Computed values

At the rev-vdW-DF2//r²SCAN+rVV10 level, the reaction [C6H5S]* + HfCl4 → Cl* + [C6H5S]HfCl3* at a full inhibitor layer of benzenethiol (bound by PhSH → C6H5S* + ½ H2; 2.0 per nm²), less one molecule per cell, on clean (110) facet of W (1.48 nm² periodic slab model) (remark: not checked against measurements; a higher saddle may lie on the way) shows a TS energy relative to separated reactants of -2.04 eV and a surface reaction barrier starting from the adsorbed state of 0.81 eV.

According to r²SCAN+rVV10, the reaction Hf(NMe2)4 → C8H23HfN4* + H* (by C-H scission; Hf(NMe2)4 = tetrakis(dimethylamido)hafnium) at a full inhibitor layer of aniline (bound by aniline → C6H6N* + ½ H2; 3.0 per nm²), less one molecule per cell, on bare Rh(111) (0.99 nm² cell) (remark: r2SCAN+rVV10's magnetism here may be an artefact) has a Bader charge of the reacting Rh atom at the transition state of 0.03 e, a Bader charge of the reacting C atom at the transition state of 0.40 e and a Bader charge of the reacting H atom at the transition state of -0.04 e.

According to RPBE//r²SCAN+rVV10, the reaction C3H8ClSi* + H2O → SiMe3Cl + OH* at a full inhibitor layer of chlorotrimethylsilane (bound by SiMe3Cl → SiC3H8Cl* + ½ H2; 2.5 per nm²) on bare Ru(0001) (1.57 nm² cell) (remark: r2SCAN+rVV10 missed its lab check on layers' densities and losses; a barrierless path may exist; a higher saddle may lie on the way; other bonds change too; some of the layer's molecules broke further as it was packed) has a TS energy relative to separated reactants of 0.65 eV and a maximum barrier from a local minimum on the reaction path of 0.64 eV.

According to transition-state theory on r²SCAN+rVV10, the reaction [C4H9S]* + MoO2(acac)2 → acac* + [C4H9S]MoO2(acac) (MoO2(acac)2 = bis(acetylacetonato)dioxomolybdenum) at a full inhibitor layer of butanethiol (bound by BuSH → C4H9S* + ½ H2; 5.9 per nm²), less one molecule per cell, on clean (110) facet of Mo (1.54 nm² periodic slab, gas held at 10 Pa) (remark: not checked against measurements; from a constrained structure, not a true saddle; the separated products may be too high; the top may be a constrained point on the way into the layer; with estimated vibrations) has a log10 of the net rate per site in s⁻¹ at 150 °C, ignoring competing reactions of -29.1, a log10 of the net rate per site in s⁻¹ at 250 °C, ignoring competing reactions of -24.1 and a log10 of the net rate per site in s⁻¹ at 350 °C, ignoring competing reactions of -20.6.

At the transition-state theory on HSE06-D3(BJ)//r²SCAN+rVV10 level, the reaction C10H23OSi* + H2 → C10H24OSi + H* at a full inhibitor layer of (dimethylamino)dimethyl(octyl)silane (bound by SiMe2(nOct)(NMe2) + H* → SiC10H23* + C2H7N; 2.7 per nm²) on amorphous Al2O3 with 7.2 OH per nm² (1.11 nm² cell, gas at 10 Pa) (remark: r2SCAN+rVV10 missed its lab check on layers' densities and losses; crowded by its periodic images; one patch of a glass that a learned potential made; the slab has a lower form) shows a log10 of the reverse rate constant in s⁻¹ at 250 °C of 12.0 and a log10 of the reactive sticking probability at 250 °C of -19.3.

At the transition-state theory on rev-vdW-DF2//r²SCAN+rVV10 level, the reaction O-H* + NiCp2 → O-Ni(C5H5)* + CpH (NiCp2 = bis(cyclopentadienyl)nickel) at a full inhibitor layer of (dimethylamino)trimethylsilane (bound by SiMe3(NMe2) + H* → SiC3H9* + C2H7N; 2.8 per nm²) on amorphous SiO2 with 4.1 OH/nm² (1.45 nm² periodic slab, gas held at 10 Pa) (remark: not checked against measurements; one patch of a glass that a learned potential made; the slab has a lower form; with estimated vibrations) shows a log10 of the net rate per site in s⁻¹ at 150 °C, ignoring competing reactions of -28.7, a log10 of the net rate per site in s⁻¹ at 250 °C, ignoring competing reactions of -23.2 and a log10 of the net rate per site in s⁻¹ at 350 °C, ignoring competing reactions of -19.5.

According to transition-state theory on r²SCAN+rVV10, RuO4 adsorbed on bare Cu(110) (1.08 nm² cell, gas at 10 Pa) has a log10 of the equilibrium fractional coverage by the intact molecule at 250 °C, ignoring reactions of 0.0.

At the optB88-vdW//r²SCAN+rVV10 level, the reaction Cl* + MoF6 → F* + MoF5Cl on β-Si3N4(0001) with 6.0 Cl and 6.0 NH per nm² (1.50 nm² cell) (remark: not checked against measurements) shows a ΔE_rxn (separated reactants → adsorbed products) of -0.78 eV, an overall energy change of reaction from isolated reactants to isolated products of -0.36 eV and a desorption energy of the gaseous by-product of 0.42 eV.

At the optB88-vdW//r²SCAN+rVV10 level, the reaction [C6H4FN]H* + Hf(NMe2)4 → [C6H4FN]Hf(NMe2)3* + HNMe2 (Hf(NMe2)4 = tetrakis(dimethylamido)hafnium) at a full inhibitor layer of FC6H4NH2 (bound by FC6H4NH2 + OH* → C6H5NF* + H2O; 3.3 per nm²), less one molecule per cell, on amorphous HfO2 with 6.7 OH/nm² (1.19 nm² periodic slab model) (remark: not checked against measurements; one patch of a glass that a learned potential made) shows a TS energy relative to separated reactants of -0.41 eV and a surface reaction barrier starting from the adsorbed state of 1.01 eV.

According to r²SCAN+rVV10, tricarbonyl(cycloheptatriene)molybdenum adsorbed on a full inhibitor layer of pyridine (bound by pyridine → C5H4N* + ½ H2; 4.5 per nm²), less one molecule per cell, on clean TiN(100) (1.78 nm² periodic slab model) (remark: not checked against measurements; its electronic state is in doubt) has a molecular adsorption energy (negative if bound) of -0.62 eV.

At the r²SCAN+rVV10 level, the reaction Ru(tmm)(CO)3 → Ru(tmm)(CO)2* + CO (Ru(tmm)(CO)3 = tricarbonyl(trimethylenemethane)ruthenium) at a full inhibitor layer of butylphosphonic acid (bound by BuPO3H2 → PC4H10O3* + H*; 2.8 per nm²) on (0001) surface of wurtzite CoO bearing 5.7 bridging OH groups per square nanometre, representing cobalt native oxide (1.40 nm² periodic slab model) (remark: not checked against measurements) shows a TS energy relative to separated reactants of 1.81 eV, a surface reaction barrier starting from the adsorbed state of 2.43 eV and a ΔETS, inhibited minus uninhibited surface, each at its best site of 1.12 eV.

According to r²SCAN+rVV10, the reaction [C4H9S]* + Ru(EtCp)2 → EtCp* + [C4H9S]Ru(EtCp) (Ru(EtCp)2 = bis(ethylcyclopentadienyl)ruthenium) at a full inhibitor layer of butanethiol (bound by BuSH + NH2* → C4H9S* + NH3; 3.4 per nm²), less one molecule per cell, on Si(100)-2×1 fully covered by H–Si–Si–NH2 dimers with the same orientation along the row (1.18 nm² periodic slab model) (remark: not checked against measurements; a higher saddle may lie on the way; from a constrained structure, not a true saddle) has a TS energy relative to separated reactants of 2.70 eV.

At the r²SCAN+rVV10 level, the reaction Mo(C6H6)* + H2 → Mo(H2)* + C6H6 (with the co-reactant's H-H bond parted) on AlN(0001), with NH2 on three in four of the top Al atoms and NH3 on the rest, carrying the product of Mo(C6H6)2 → Mo(C6H6)* + C6H6 (1.00 nm² periodic slab model) (remark: not checked against measurements; its electronic state is in doubt; the polar slab has an unscreened field; the precursor's own reaction is doubtful) shows an overall energy change of reaction from isolated reactants to isolated products of 1.56 eV.

According to transition-state theory on optB88-vdW//r²SCAN+rVV10, the reaction O-H* + Ru(tmm)(CO)3 → O-Ru(CO)3(tmm·H)* (Ru(tmm)(CO)3 = tricarbonyl(trimethylenemethane)ruthenium) at a full inhibitor layer of (dimethylamino)trimethylsilane (bound by SiMe3(NMe2) + H* → SiC3H9* + C2H7N; 2.3 per nm²) on hydroxylated rutile SnO2(110) carrying 4.7 terminal OH per nm² and 4.7 bridging OH per nm² (1.29 nm² periodic slab, gas held at 10 Pa) (remark: not checked against measurements; from a constrained structure, not a true saddle; other bonds change too; sensitive to the slab's thickness; the final products' energy is unknown; with estimated vibrations) has a log10 of the net rate per site in s⁻¹ at 150 °C, ignoring competing reactions of -36.8, a log10 of the net rate per site in s⁻¹ at 250 °C, ignoring competing reactions of -29.9 and a log10 of the net rate per site in s⁻¹ at 350 °C, ignoring competing reactions of -25.2.

According to optB88-vdW//r²SCAN+rVV10, the reaction Mo(PhEt)2 → Mo(PhEt)* + PhEt (Mo(PhEt)2 = bis(ethylbenzene)molybdenum) on a-Si2N2O with NH2, OH and NH surface densities of 1.7, 3.4 and 3.4 nm⁻² (1.18 nm² periodic slab model) (remark: r2SCAN+rVV10 missed its lab check on barriers; a lower path may exist; a spin crossing wasn't calculated; a structure isn't fully relaxed; crowded by its periodic images; its edge-sharing tetrahedra may be unusually reactive; one patch of a glass that a learned potential made; the products lie above the transition state; the saddle may be that of another motion; the slab has a lower form) has a surface reaction barrier starting from the adsorbed state of 2.80 eV and a TS energy relative to separated reactants of 1.66 eV.

According to rev-vdW-DF2//r²SCAN+rVV10, H2 adsorbed on Cu2O(100) with 5.6 bridging OH per nm² (a model of copper's native oxide), carrying the product of O-H* + Ru(EtCp)(NC4H4) → O-Ru(EtCp)* + pyrrole (1.43 nm² cell) (remark: not checked against measurements; the precursor's own reaction is doubtful) has a molecular adsorption energy (negative if bound) of -0.10 eV.

According to rev-vdW-DF2//r²SCAN+rVV10, the reaction [C4H9O3P]H* + HfCl4 → [C4H9O3P]HfCl3* + HCl at a full inhibitor layer of butylphosphonic acid (bound by BuPO3H2 → PC4H10O3* + ½ H2; 5.2 per nm²), less one molecule per cell, on bare TaN(100) (cubic, distorted) (1.54 nm² periodic slab model) (remark: not checked against measurements; its electronic state is in doubt; the ideal slab's distortion is peculiar to this cell; the reference layer relaxed to a lower form) has an overall energy change of reaction from isolated reactants to isolated products of 0.78 eV.

According to transition-state theory on rev-vdW-DF2//r²SCAN+rVV10, the reaction C6H11* + H2O → C6H12O + H* at a full inhibitor layer of 3-hexyne (bound by hexyne + H* → C6H11*; 2.7 per nm²) on amorphous WO3 with 4.1 OH per nm² (a model of tungsten's native oxide) (1.46 nm² cell, gas at 10 Pa) (remark: r2SCAN+rVV10 missed its lab check on layers' densities and losses; an approximate top, which may be no true saddle; one patch of a glass that a learned potential made; the loss may only thin the layer; with estimated vibrations) has a log10 of the net rate per site in s⁻¹ at 150 °C, ignoring competing reactions of -19.9, a log10 of the net rate per site in s⁻¹ at 250 °C, ignoring competing reactions of -15.6, a log10 of the net rate per site in s⁻¹ at 350 °C, ignoring competing reactions of -12.7 and a log10 of the net rate per site in s⁻¹ at 450 °C, ignoring competing reactions of -10.6.

At the r²SCAN+rVV10 level, the reaction RuEt(CO)2* + H2 → RuH(CO)2* + C2H6 on hydroxylated monoclinic ZrO2(-111), with 4.5 bridging OH per nm², carrying the product of O-H* + RuCpEt(CO)2 → O-RuEt(CO)2* + CpH (1.33 nm² periodic slab model) (remark: the reference surface relaxed to a lower form) shows a length of the Ru-H bond created by the reaction, measured in the product of 1.58 angstrom.

According to rev-vdW-DF2//r²SCAN+rVV10, the reaction Hf(NMe2)4 → C8H23HfN4* + H* (by C-H scission; Hf(NMe2)4 = tetrakis(dimethylamido)hafnium) at a full inhibitor layer of butanethiol (bound by BuSH → C4H9S* + H*; 2.5 per nm²) on clean TiC(100) (1.21 nm² periodic slab model) (remark: not checked against measurements) has a ΔE_rxn (separated reactants → adsorbed products) of 0.19 eV.

According to transition-state theory on r²SCAN+rVV10, the reaction Ge-H* + Ru(EtCp)2 → Ge-Ru(EtCp)* + EtCpH (Ru(EtCp)2 = bis(ethylcyclopentadienyl)ruthenium) on Si-OH/Ge-H-terminated Si0.5Ge0.5(100), every dimer having OH on its Si and H on its Ge, on alternate sides of the row (1.22 nm² periodic slab, gas held at 10 Pa) (remark: this method missed its lab check on sticking probabilities; a lower path may exist; crowded by its periodic images; one random arrangement of the alloy) has an Arrhenius activation energy of the reaction from the adsorbed state at 250 °C of 2.14 eV, a log10 of the attempt frequency for reaction from the adsorbed state in s⁻¹ at 250 °C of 12.7, a log10 of the first-order rate constant for reaction of the adsorbed species, in s⁻¹, at 250 °C of -7.9, a log10 of the reverse rate constant in s⁻¹ at 250 °C of 1.8 and a log10 of the reactive sticking probability at 250 °C of -16.9.

At the r²SCAN+rVV10 level, H2 adsorbed on disordered RuO2 layer on Ru(0001), with 3.8 OH per nm² (a model of ruthenium's native oxide), carrying the product of WF6 → WF5* + F* (with further changes of bonds) (1.57 nm² periodic slab model) (remark: one patch of a glass that a learned potential made; the precursor's own reaction is doubtful) shows a nearest-neighbor distance from the molecule's H to surface O of 2.46 angstrom and a net charge of the adsorbed molecule by Bader charge analysis of 0.01 e.

According to transition-state theory on ωB97M-V//r²SCAN+rVV10, the reaction Ru(CO)3(chd·H)* + H2 → RuH(CO)3* + chd·H2 on amorphous TiO2 with 4.1 OH per nm², carrying the product of O-H* + Ru(chd)(CO)3 → O-Ru(CO)3(chd·H)* (1.46 nm² periodic slab, gas held at 10 Pa) (remark: not checked against measurements; one patch of a glass that a learned potential made) has an Arrhenius activation energy of the reaction from the adsorbed state at 250 °C of 1.00 eV, a log10 of the first-order rate constant for reaction of the adsorbed species, in s⁻¹, at 250 °C of 2.5, a log10 of the reverse rate constant in s⁻¹ at 250 °C of 5.1, a kB T² d ln k_des/dT for the gaseous product at 250 °C of 0.86 eV, a log10 of the desorption rate constant of the gaseous product in s⁻¹ at 250 °C of 8.5 and a log10 of the reactive sticking probability at 250 °C of -10.9.